PBE0-D3(BJ) gives gaseous MoF5(SMe) a shortest Mo-F distance (centre to ligand) of 1.827 Å, a longest Mo-F distance (centre to ligand) of 1.843 Å, a Mo-S distance (centre to ligand) of 2.316 Å, an intrinsic atomic orbital charge on the central Mo of 2.07 e and a Bader charge on the central Mo of 2.97 e.
PBE0-D3(BJ) predicts that gaseous MoF4Cl has a shortest Mo-F distance (centre to ligand) of 1.797 Å, a longest Mo-F distance (centre to ligand) of 1.867 Å, a Mo-Cl distance (centre to ligand) of 2.213 Å, an intrinsic atomic orbital charge on the central Mo of 1.95 e and a Bader charge on the central Mo of 2.73 e.
ωB97X-D3(BJ) gives gaseous MoF5(OH)⁺ (doublet, cation of: pentafluoro(hydroxo)molybdenum) a shortest Mo-F distance (center to ligand) of 1.753 Å, a longest Mo-F distance (center to ligand) of 1.786 Å, a Mo-O distance of 2.276 Å, a smallest F-Mo-F angle of 88 degrees, a largest F-Mo-F angle of 161 degrees and a smallest F-Mo-O angle of 77 degrees.
ωB97X-D3(BJ) predicts that gaseous MoF5(SMe)⁺ (doublet, cation of: pentafluoro(methanethiolato)molybdenum) has a shortest Mo-F distance (center to ligand) of 1.781 Å, a longest Mo-F distance (center to ligand) of 1.802 Å, a Mo-S distance of 2.584 Å, a smallest F-Mo-F angle of 89 degrees, a largest F-Mo-F angle of 163 degrees and a smallest F-Mo-S angle of 81 degrees.
ωB97X-D3(BJ) predicts that gaseous MoF4(OH)⁻ (triplet, anion of: tetrafluoro(hydroxo)molybdenum) has a shortest Mo-F distance (center to ligand) of 1.886 Å, a longest Mo-F distance (center to ligand) of 2.008 Å, a Mo-O distance of 1.886 Å, a smallest F-Mo-F angle of 90 degrees, a largest F-Mo-F angle of 178 degrees and a smallest F-Mo-O angle of 84 degrees.
PBE0-D3(BJ) predicts that gaseous MoF5(NEt2) has a shortest Mo-F distance (centre to ligand) of 1.845 Å, a longest Mo-F distance (centre to ligand) of 1.863 Å, a Mo-N distance (centre to ligand) of 1.906 Å, an intrinsic atomic orbital charge on the central Mo of 2.17 e and a Bader charge on the central Mo of 3.10 e.